HSE06 gives F substituting for O next to Ti substituting for Hf in hafnia (#29) (charge 0, spin 1/2, on the O site with 3 Hf at a mean 2.10 Å, about C1 symmetry, nucleus: Ti with 6 O at 2.04 to 2.39 Å and 1 F at 2.15 Å, part of the defect and with the most spin) (remark: transition-metal guests' couplings missed their lab check; much of the isotropic part may be the PAW potential's error; the electron may be partly the host's own; the orbital term is left out, and may be large) an isotropic hyperfine parameter a for ⁴⁷Ti of 46.8 MHz.
r2SCAN on HSE06 geometries predicts that C on N's site next to Ti on Al's site in wurtzite AlN (P63mc) (charge -1, spin 1/2, about Cs symmetry, nucleus: Ti with 1 C at 1.93 Å and 3 N at 2.02 to 2.10 Å, part of the defect and with the most spin) (remark: transition-metal guests' couplings missed their lab check; much of the isotropic part may be the PAW potential's error; the orbital term is left out, and may be large; in a test radical the isotropic part was over 25% off the all-electron value) has an isotropic hyperfine parameter a for ⁴⁷Ti of 27.0 MHz.
DD-PBE0 on HSE06 geometries gives N substituting for O next to N substituting for O in anatase titania (#141) (charge +1, spin 1/2, about Cs symmetry, nucleus: Ti with 5 O at 1.93 to 2.01 Å and 1 N at 2.05 Å, 2.05 Å from the atom with the most spin) (remark: hardly checked against measurements for such a metal; this charge is never the stable one; much of the isotropic part may be the PAW potential's error; the orbital term is left out, and may be large) an isotropic hyperfine parameter a for ⁴⁷Ti of 9.71 MHz.